Computed values

## rock-salt MgSe (Fm-3m), +2.4% uniaxial strain along [001]
DFT (LDA) results
frequency of the lowest Γ-point optical mode (negative values denote imaginary frequencies): 146.1 cm^-1
relative permittivity εr (electronic contribution, averaged over directions): 6.720
long-wavelength index of refraction (isotropic average): 2.592
Δn (ne − no): 0.018
observed: unstrained MgSe (rock salt, Fm-3m): refractive index 2.44 (at 589 nm); unstrained MgSe (rock-salt, Fm-3m): electronic permittivity 5.95

## LiNbO6Sc2 (R3, no. 146)
MACE-MPA-0 (machine-learned potential) results
K0: 92 GPa

## AlCl6Ru (R-3m, no. 166), uniaxially strained by -1% along [0001]
DFT-r2SCAN results
remark: not the ground state
largest local spin magnetic moment μ_spin: 0.752 μB

## Au, uniaxially strained by +3% along [110]
vdW-DF3-opt2 results
electronic DOS in a window of about ±0.2 eV centered on the Fermi energy: 0.285 states/eV per atom
avg. Fermi velocity vF: 13.48 10⁵ m/s
axial stress under uniaxial loading (tensile positive): 2.096 GPa

## MgSi2SrZn2 (P-3m1, no. 164)
PET-OMat-S (machine-learned potential) results
elastic constant C44: 18.30 GPa
VRH Poisson's ratio: 0.299
isotropic aggregate VP: 4.554 km/s
aggregate shear-wave velocity VS: 2.439 km/s
elastic Debye temperature θD: 296.9 K

## Cu3Au-type Ir3Nb, at 2 gigapascals
DFT-HSE06 results
frequency of the lowest Γ-point optical mode (negative values denote imaginary frequencies): 143.7 cm^-1

## Mg3SnTe4 (P4/mmm)
PET-OMat-S (machine-learned potential) results
cell volume per atom: 28.4 Å3/atom

## CHf3N3Ta (P3m1, no. 156)
DFT-r2SCAN results
cell volume per atom: 11.5 Å3/atom

## CuNiY (P-6m2, no. 187)
DFT-r2SCAN results
E_f: -0.28 eV/atom

## Al2PtRu3Ti2 (I-4m2, no. 119)
PET-MAD-S 1.6 (machine-learned potential) results
GH: 111.2 GPa
Hill-averaged Young's modulus: 280.3 GPa
elastic constant C11: 342.4 GPa
elastic constant C12: 134.2 GPa
elastic constant C13: 111.6 GPa
elastic constant C33: 358.5 GPa

## Au2Nb5Ta3 (Amm2, no. 38)
DFT-r2SCAN results
cell volume per atom: 17.8 Å3/atom

## Al5As2P2Sb (C2, no. 5)
DFT-PBEsol results
K0: 73 GPa